First-principles data

## NaYbCl₄ in P2/c, No. 13
r2SCAN+rVV10 results
abs(m_spin) on Yb (SOC): 0.80 μB